Compound	Space group	Method	Result
SrLaAuSi3	Fmmm, orthorhombic	r2SCAN	electron occupation of the 3p subshell per silicon atom 3.1; barycentre of the filled part of the Si 3p band referenced to the Fermi energy -3.38 eV
HfTi2	Cmcm, orthorhombic	r2SCAN	electron occupation of the 5d subshell per hafnium atom 3.2; barycentre of the filled part of the Hf 5d band referenced to the Fermi energy -1.75 eV; electron occupation of the 3d subshell per titanium atom 2.9; barycentre of the filled part of the Ti 3d band referenced to the Fermi energy -1.39 eV
Zr3Pd4P3	Pnma	r2SCAN	electron occupation of the 4d subshell per zirconium atom 3.1; barycentre of the filled part of the Zr 4d band referenced to the Fermi energy -3.03 eV; electron occupation of the 4d subshell per palladium atom 9.1; barycentre of the filled part of the Pd 4d band referenced to the Fermi energy -3.87 eV; electron occupation of the 3p subshell per phosphorus atom 3.7; barycentre of the filled part of the P 3p band referenced to the Fermi energy -4.82 eV
Cm2SiO4(CO3)	P-1, triclinic	r2SCAN	Cm 6d orbital occupancy per atom 1.1; ε_6d − E_VBM (Cm, occupied states) -3.64 eV; Cm 5f orbital occupancy per atom 7.1; ε_5f − E_VBM (Cm, occupied states) -0.73 eV; electron occupation of the 3p subshell per silicon atom 0.9; centre of gravity of the occupied Si 3p states with respect to the top of the valence band -4.34 eV
YAgOS	R-3m, rhombohedral	r2SCAN	electron occupation of the 3p subshell per sulfur atom 4.9; centre of gravity of the occupied S 3p states with respect to the top of the valence band -2.64 eV
rock-salt indium nitride	-	r2SCAN	electron occupation of the 5s subshell per indium atom 0.7; centre of gravity of the occupied In 5s states with respect to the top of the valence band -5.88 eV; electron occupation of the 5p subshell per indium atom 0.9; centre of gravity of the occupied In 5p states with respect to the top of the valence band -3.42 eV; electron occupation of the 2p subshell per nitrogen atom 4.2; centre of gravity of the occupied N 2p states with respect to the top of the valence band -2.43 eV
Na3Np2PuSe6	C2/m, monoclinic	r2SCAN+rVV10	electron occupation of the 6d subshell per neptunium atom 2.0; electron occupation of the 5f subshell per neptunium atom 4.2; centre of gravity of the occupied Np 5f states with respect to the top of the valence band -0.69 eV; electron occupation of the 6d subshell per plutonium atom 2.0; electron occupation of the 5f subshell per plutonium atom 5.4; centre of gravity of the occupied Pu 5f states with respect to the top of the valence band -0.77 eV
C14H13BClF2N3O	P-1	r2SCAN+rVV10	electron occupation of the 2p subshell per fluorine atom 5.5; centre of gravity of the occupied F 2p states with respect to the top of the valence band -5.80 eV
C15H18O7	P2_1, monoclinic	r2SCAN+rVV10	electron occupation of the 2p subshell per carbon atom 2.6; centre of gravity of the occupied C 2p states with respect to the top of the valence band -4.58 eV; electron occupation of the 1s subshell per hydrogen atom 0.7; centre of gravity of the occupied H 1s states with respect to the top of the valence band -4.89 eV; electron occupation of the 2p subshell per oxygen atom 4.5; centre of gravity of the occupied O 2p states with respect to the top of the valence band -3.40 eV
La6Ni2Ru	P2_1/c, monoclinic	r2SCAN	electron occupation of the 4d subshell per ruthenium atom 7.4; barycentre of the filled part of the Ru 4d band referenced to the Fermi energy -2.29 eV
KSr2LaTe4	P2/m, monoclinic	r2SCAN+rVV10	electron occupation of the 3p subshell per potassium atom 6.0; centre of gravity of the occupied K 3p states with respect to the top of the valence band -13.06 eV; electron occupation of the 5d subshell per lanthanum atom 1.8; electron occupation of the 4f subshell per lanthanum atom 0.2; centre of gravity of the occupied La 4f states with respect to the top of the valence band -1.02 eV; electron occupation of the 5s subshell per tellurium atom 1.8
Ba3CdRe2O9	P-3m1, trigonal	r2SCAN	electron occupation of the 2p subshell per oxygen atom 5.0; centre of gravity of the occupied O 2p states with respect to the top of the valence band -4.54 eV
Pr3Mn2Sb3O14	R-3m, rhombohedral	r2SCAN+U	electron occupation of the 5p subshell per antimony atom 1.1; centre of gravity of the occupied Sb 5p states with respect to the top of the valence band -6.11 eV; electron occupation of the 2p subshell per oxygen atom 5.0; centre of gravity of the occupied O 2p states with respect to the top of the valence band -3.72 eV
RbMnSeCl6	P1, triclinic	r2SCAN+U+rVV10	electron occupation of the 4p subshell per rubidium atom 6.0; centre of gravity of the occupied Rb 4p states with respect to the top of the valence band -9.96 eV; electron occupation of the 3d subshell per manganese atom 5.1; centre of gravity of the occupied Mn 3d states with respect to the top of the valence band -4.40 eV; electron occupation of the 4p subshell per selenium atom 3.6; electron occupation of the 3p subshell per chlorine atom 5.4
Ca2Pd3Bi2	C2/m, monoclinic	r2SCAN	electron occupation of the 4d subshell per palladium atom 9.5; barycentre of the filled part of the Pd 4d band referenced to the Fermi energy -2.75 eV; electron occupation of the 6s subshell per bismuth atom 1.8; barycentre of the filled part of the Bi 6s band referenced to the Fermi energy -11.31 eV; electron occupation of the 6p subshell per bismuth atom 3.9; barycentre of the filled part of the Bi 6p band referenced to the Fermi energy -2.99 eV
Sr5Ga2As6	Pbam, orthorhombic	r2SCAN+rVV10	electron occupation of the 4s subshell per gallium atom 1.1; centre of gravity of the occupied Ga 4s states with respect to the top of the valence band -7.06 eV; electron occupation of the 4p subshell per gallium atom 2.0; electron occupation of the 4s subshell per arsenic atom 1.7; centre of gravity of the occupied As 4s states with respect to the top of the valence band -10.41 eV; electron occupation of the 4p subshell per arsenic atom 4.3
Mn2Pt9As	P4/mmm	r2SCAN	electron occupation of the 4p subshell per arsenic atom 3.2; barycentre of the filled part of the As 4p band referenced to the Fermi energy -5.72 eV
LaRh2IrAl4	R-3m, rhombohedral	r2SCAN	electron occupation of the 5d subshell per iridium atom 8.2; barycentre of the filled part of the Ir 5d band referenced to the Fermi energy -3.52 eV; electron occupation of the 3p subshell per aluminum atom 2.0; barycentre of the filled part of the Al 3p band referenced to the Fermi energy -3.59 eV
TaNbGaC	P-6m2	r2SCAN	electron occupation of the 4p subshell per gallium atom 2.2; barycentre of the filled part of the Ga 4p band referenced to the Fermi energy -3.28 eV; electron occupation of the 2p subshell per carbon atom 3.2; barycentre of the filled part of the C 2p band referenced to the Fermi energy -5.08 eV
CuNbO3Cl	P-1, triclinic	r2SCAN+U	electron occupation of the 3d subshell per copper atom 9.2; centre of gravity of the occupied Cu 3d states with respect to the top of the valence band -3.53 eV; electron occupation of the 4d subshell per niobium atom 2.6; centre of gravity of the occupied Nb 4d states with respect to the top of the valence band -3.90 eV; electron occupation of the 2p subshell per oxygen atom 4.9; centre of gravity of the occupied O 2p states with respect to the top of the valence band -2.96 eV
europium disilicate	Pnma, orthorhombic	r2SCAN	electron occupation of the 2p subshell per oxygen atom 5.0; centre of gravity of the occupied O 2p states with respect to the top of the valence band -2.74 eV
K3GaSe3	P2_1/c, monoclinic	r2SCAN+rVV10	electron occupation of the 3p subshell per potassium atom 6.0; centre of gravity of the occupied K 3p states with respect to the top of the valence band -13.26 eV; electron occupation of the 4s subshell per gallium atom 1.0; centre of gravity of the occupied Ga 4s states with respect to the top of the valence band -6.48 eV; electron occupation of the 4p subshell per gallium atom 1.8; electron occupation of the 4p subshell per selenium atom 5.0
Ca8GaSn2	C2/m, monoclinic	r2SCAN	electron occupation of the 5p subshell per tin atom 4.4; barycentre of the filled part of the Sn 5p band referenced to the Fermi energy -2.06 eV
Co5PdTe12	C2/m	r2SCAN+rVV10	electron occupation of the 5p subshell per tellurium atom 4.1; barycentre of the filled part of the Te 5p band referenced to the Fermi energy -3.25 eV